Calculated properties

A15 W₃Si in Pm3̄n, #223 by r²SCAN => density of states within about 0.4 eV of the Fermi level 0.415 states/eV per atom
ScAg₂Sb in P4/mmm, #123, Sc-site Ta, 1 in 8 by HSEsol => density of states within about 0.4 eV of the Fermi level 0.255 states/eV per atom
Cr₅B₂Ge in I4/mcm, #140, neutral Ge-on-B antisite defect, 32-atom cell by r²SCAN => density of states within about 0.4 eV of the Fermi level 0.913 states/eV per atom
Rh₄Zn₂SnSi in P4/mmm, #123, neutral interstitial C atom, 32-atom cell by r²SCAN => density of states within about 0.4 eV of the Fermi level 0.295 states/eV per atom
Ti₅Ru₄Cu in P4/m, #83 by r²SCAN => density of states within about 0.4 eV of the Fermi level 0.560 states/eV per atom
Sr₂Zn₃Ga₄Si in P4̄m2, #115, neutral Zn vacancy (5-fold site), 30-atom cell by HSE => density of states within about 0.4 eV of the Fermi level 0.303 states/eV per atom
A15 Mo₃Pt in Pm3̄n, #223 by SCAN+rVV10 => density of states within about 0.4 eV of the Fermi level 1.005 states/eV per atom
MoNiCu in P6̄m2, #187 by r2SCAN-L => density of states within about 0.4 eV of the Fermi level 0.485 states/eV per atom
NbW₃Se₅Te₃ in P1, #1, Se-site Br (site 5 of 5), 1 in 10 by r2SCAN+rVV10 => density of states within about 0.4 eV of the Fermi level 0.317 states/eV per atom
Hf₄AlC₂Te in P6̄m2, #187, neutral Hf vacancy (site 1 of 2), 32-atom cell by r²SCAN => density of states within about 0.4 eV of the Fermi level 0.296 states/eV per atom
Mn2Fe2Co in I4/mmm, neutral B interstitial, 25-atom cell by r²SCAN (remark: doubtful) => density of states within about 0.4 eV of the Fermi level 0.589 states/eV per atom, spin polarisation near the Fermi level 5.59 %, net spin moment of the cell 47.66 μB, largest spin moment on one atom 3.069 μB
ScRh6Ga5 in C2/m, Zn substituting for Ga (site 3 of 3), 1 in 15 by HSE12 => density of states within about 0.4 eV of the Fermi level 0.170 states/eV per atom
Ba3Ga5 in P63/mmc, La substituting for Ba (18-fold site), 1 in 12 by GGA-PBEsol => density of states within about 0.4 eV of the Fermi level 0.470 states/eV per atom
TaCo2Al in Fm-3m, Li substituting for Al, 1 in 8 by GAM => density of states within about 0.4 eV of the Fermi level 0.423 states/eV per atom, spin polarisation near the Fermi level 43.23 %, net spin moment of the cell 14 μB, largest spin moment on one atom 1.038 μB
IrNi₃Ge₂ in Pmc2₁, #26, neutral Ni vacancy (4-fold site), 24-atom cell by optB88-vdW => density of states within about 0.4 eV of the Fermi level 0.437 states/eV per atom
B2 VRu in Pm-3m by DFT-LDA => density of states within about 0.4 eV of the Fermi level 1.695 states/eV per atom
PdAu₄In₂ in Cmmm, #65, neutral Pd-on-In antisite defect, 28-atom cell by r2SCAN+SOC => density of states within about 0.4 eV of the Fermi level 0.348 states/eV per atom
Sr2AgGa3Ge4 in P-4m2 by DFT-LDA => density of states within about 0.4 eV of the Fermi level 0.329 states/eV per atom
Sr2IrGe in Amm2 by r²SCAN => density of states within about 0.4 eV of the Fermi level 0.547 states/eV per atom
Ti₂Co₃Ir in R3̄m, #166 by GGA-PBEsol => density of states within about 0.4 eV of the Fermi level 1.409 states/eV per atom
Ta₁₀Ga₆C in P3̄1m, #162 by r2SCAN+SOC => density of states within about 0.4 eV of the Fermi level 0.429 states/eV per atom
Sr₄Zn in Pm3̄m, #221, neutral Sr vacancy (12-fold site), 35-atom cell by DFT-LDA => density of states within about 0.4 eV of the Fermi level 0.985 states/eV per atom
Hf12TiAl3 in P4/mmm, neutral Hf vacancy (site 5 of 5), 32-atom cell by r²SCAN => density of states within about 0.4 eV of the Fermi level 0.963 states/eV per atom
FePt₆Cu in Fm3̄m, #225, neutral Fe-on-Cu antisite defect, 32-atom cell by r²SCAN (remark: not the ground state) => density of states within about 0.4 eV of the Fermi level 0.764 states/eV per atom, spin polarisation near the Fermi level -10.48 %, largest spin moment on one atom 3.595 μB